Cr3Pt (space group P63/mmc) by vdW-DF-C09 → density of states N(E) averaged over approximately EF ± 0.2 eV 1.056 states/eV per atom
NdVO3 (space group Pm-3m) by TPSS → density of states N(E) averaged over approximately EF ± 0.2 eV 1.556 states/eV per atom, near-EF spin polarization 85.64 %, largest local spin magnetic moment μ_spin 3.115 μ_B
CaRuO2Se (space group P4/mmm), under an applied pressure of 15 GPa by PW91 → density of states N(E) averaged over approximately EF ± 0.2 eV 0.501 states/eV per atom
BiVTe4 (space group P-6m2) by PBE+D3(BJ) → density of states N(E) averaged over approximately EF ± 0.2 eV 0.582 states/eV per atom, near-EF spin polarization -25.32 %, largest local spin magnetic moment μ_spin 0.878 μ_B
W3Mo4 (space group R3m) by DFT-LDA → density of states N(E) averaged over approximately EF ± 0.2 eV 0.793 states/eV per atom
CsCl-type TiRu, under uniaxial strain of +3% in the [001] direction by DFT (PBEsol) → density of states N(E) averaged over approximately EF ± 0.2 eV 0.270 states/eV per atom, mean Fermi speed 6.447 10⁵ m/s, uniaxial stress (tension positive) 9.867 GPa
Ga4C (space group P-43m) by DFT-LDA → density of states N(E) averaged over approximately EF ± 0.2 eV 0.321 states/eV per atom
Ni3Fe5 (space group Cmm2), under an applied pressure of 12 GPa by DFT (PBEsol) → density of states N(E) averaged over approximately EF ± 0.2 eV 0.992 states/eV per atom, near-EF spin polarization 4.05 %, largest local spin magnetic moment μ_spin 2.356 μ_B
GeSi4C5 (space group R3m) by GFN1-xTB (tight binding) (remark: doubtful: it relaxed to a cell whose proportions differ from the given one's by over 8%) → density of states N(E) averaged over approximately EF ± 0.2 eV 0.264 states/eV per atom
In2TeS (space group R-3m) by revTPSS → density of states N(E) averaged over approximately EF ± 0.2 eV 0.473 states/eV per atom, mean Fermi speed 7.355 10⁵ m/s
Hf2ZrTiN4 (space group Pmm2), (001) plane strained biaxially by +2%, remaining dimensions unchanged by DFT (PBE) → density of states N(E) averaged over approximately EF ± 0.2 eV 0.379 states/eV per atom, ΔE vs. the undeformed cell 16.39 meV atom⁻¹, average in-plane stress (tensile positive) 11.24 GPa
B2CTe (space group P3m1) by rev-vdW-DF2 → density of states N(E) averaged over approximately EF ± 0.2 eV 0.233 states/eV per atom, mean Fermi speed 6.124 10⁵ m/s